tetragonal CsK$_{2}$AsO$_{4}$ in I$\bar{4}$2m by AM05 => electron effective mass 0.44 m_0
BaSr5Se2Te4 in C2/m by DFT (r2SCAN) => avg. distance from Sr to its 6 NNs 3.299 angstrom, avg. distance from Ba to its 6 NNs 3.398 angstrom
MgBe4S2Se3 in R3m by DD-r2SCANH => computed band gap E$_{g}$ 4.18 eV
rhombohedral Sc$_{2}$SrSnO$_{6}$ in R3 by MGGAC (remark: doubtful) => directional harmonic mean hole mass ⟨1/m$_{h}$*⟩⁻¹ 2.522 m_0